Compound  Space group  Functional  Remark  Result
Ba4Mn2PtO10  Cmce  r²SCAN+U  -  average Bader charge of Ba 1.60 e; average Bader charge of Mn 1.95 e; average Bader charge of Pt 1.46 e; average Bader charge of O -1.18 e
Pt2Cu3Au3  Immm  r2SCAN  metallic, and in good metals electrons carry most of the heat  B/G ratio 4.44; speed of sound (longitudinal) 3.76 km s⁻¹; shear wave velocity 1.57 km s⁻¹; Debye sound velocity vD 1.77 km s⁻¹; ΘD 215 K; minimum lattice thermal conductivity 0.64 W m⁻¹ K⁻¹